Calculated properties

Formula, Space group, System, Functional, Remark, Result
C2HfTa(110) slab, #129, 4.5 Å film, PBEsol, -, surface energy σ 2.06 J/m2
Hf2Mo3Nb, #166, "neutral Nb_Mo, 24-atom cell", PBEsol, -, DOS near EF (about ±0.4 eV) 0.770 states/eV per atom
CuSn2(311) slab, #225, 9.6 Å film, r2SCAN, -, vacuum work function 4.23 eV
GeTaV, #189, -, r2SCAN, -, bulk elastic modulus 193 GPa
NiPd2(001) slab, #139, 16.3 Å film, WC, -, net spin moment 0.49 μ_B/atom
CdPb3Te4, #166, "neutral Cd_Te (next to 3 Cd and 3 Pb), 32-atom cell, from the pure elements", MACE-MPA-0 (machine-learned potential), -, defect formation energy 1.14 eV
La2Co3RuGe4, C222, "Al substituting for Co (site 2 of 3), 1 in 9", r2SCAN, -, DOS near EF (about ±0.4 eV) 0.555 states/eV per atom; spin polarization near EF -1.74 %; max. atomic spin moment ms 1.018 μ_B
BaIrNiSi2, I-4m2, "Pt substituting for Ni, 1 in 5", PBEsol, -, ΔE_sub -0.77 eV
GeBiTe3, P-31m, "Se substituting for Te, 1 in 18", MACE-MPA-0+D3(BJ) (machine-learned potential), -, ΔE_sub -0.28 eV
Al5NbTi2, #139, -, PBEsol, -, bulk elastic modulus 126 GPa
CdSe3Zn2, #119, "Ag_Cd, 1 in 5", DD-r²SCANH, -, calculated largest energy gap near the Fermi level 1.808 eV; calculated E_LUMO − E_HOMO 0.000 eV
AgAl3(100) slab, #129, 8.6 Å film, r²SCAN+D4, -, vacuum work function 4.06 eV
HgZnSeTe, P3m1, "(11-20) surface, 8.6 Å film", PBEsol, -, E_vac − E_VBM 5.32 eV
Al6La2Pd, -, "(10-10)-oriented slab, about 10 Å thick (on the ordered crystal's own axes), with Ga for the outermost Al", PBEsol, -, DOS near EF (about ±0.2 eV) 0.478 states/eV per atom
Pd5Pt(11-20) slab, #187, 5.4 Å film, HSE06, doubtful: it includes the strain energy of another functional's geometry, surface energy σ 1.65 J/m2
Ba2YTaO6, I4/m, "(100) surface, 8.9 Å film", r²SCAN+D3(BJ)-ATM, -, surface energy σ 1.39 J/m2